Simulation summary

Compound, Space group, Case, Functional, Result
KLi2SbSe2S2, "Fmm2, no. 42", -, mBEEF, CBM effective mass 0.78 mₑ
MgO2, Pa-3, -1.5% biaxial strain in the (001) plane, PBEsol+D3(BJ), minimum optical phonon frequency ω_min at the Γ point (imaginary modes negative) 212.1 1/cm; mean electronic dielectric constant ε_∞ 3.057; zero-frequency electronic refractive index (directional average) 1.748